DFT results

[PBEsol] RuCo2NiIrAl5 (Amm2): total magnetic moment per atom = 0.01 μB per atom
[optB86b-vdW] Hf2ZrVN4 (Pmmm), using the Hf2ZrTiN4 cell parameters: total magnetic moment per atom = 0.00 μB per atom
[MGGAC] ReSn3S6Se2 (Pm): total magnetic moment per atom = 0.15 μB per atom
[CAM-B3LYP] KGdTe2 (R-3m): total magnetic moment per atom = 1.75 μB per atom
[r2SCAN] Sr2RuPbO6 (P4/mmm): total magnetic moment per atom = 0.28 μB per atom
[HSE06] Li2ReBr6 (P-31m) (remark: not the ground state): total magnetic moment per atom = 0.33 μB per atom
[MS0] ScTi4Al5 (P4/mmm): total magnetic moment per atom = 0.04 μB per atom
[r2SCAN] ZrVFe3Co (R3m) (remark: doubtful): total magnetic moment per atom = 0.00 μB per atom
[PBEsol+SOC] TaNi7 (Fm-3m) (remark: doubtful): total magnetic moment per atom = 0.07 μB per atom
[PBEsol] chromium monosulfide (CrS) (P63/mmc) (remark: not the ground state): total magnetic moment per atom = 1.20 μB per atom
[PBEsol+SOC] La6IrO12 (R-3): total magnetic moment per atom = 0.14 μB per atom
[HISS] L12 Fe3Ga, +1.5% uniaxial strain parallel to [111] (remark: doubtful: the cells may be in different spin or electronic states, so their differences needn't come from the stated change): total magnetic moment per atom = 2.03 μB per atom